DFT results

| compound | space group | case | theory | remark | net moment [μB per atom] |
|---|---|---|---|---|---|
| Pd5Ni7 | Cmmm | - | r2SCAN meta-GGA | - | 0.61 |
| U2RuGa8 | P4/mmm | +2.4% uniaxial strain along [001] | r2SCAN meta-GGA | not the ground state; doubtful | 0.46 |
| V4Rh4As3P | Pm | on the lattice of Nb4Rh4As3P | HISS | - | 0.90 |
| Tl2FeFCl3 | Immm | - | vdW-DF2 | not the ground state | 0.57 |
| PtNi7 | P-6m2 | -1.2% biaxial strain in the (0001) plane | HSE06 hybrid DFT | doubtful: the cells may be in different spin or electronic states, so their differences needn't come from the stated change | 0.80 |
| MnNi5Ga4 | P4/mmm | at 5 GPa | LAK | - | 0.51 |
| Fe2Pd8Ga | C2/m | - | r2SCAN meta-GGA | - | 0.75 |
| MnNi6Zn | P4/mmm | - | GGA-PBEsol | - | 0.68 |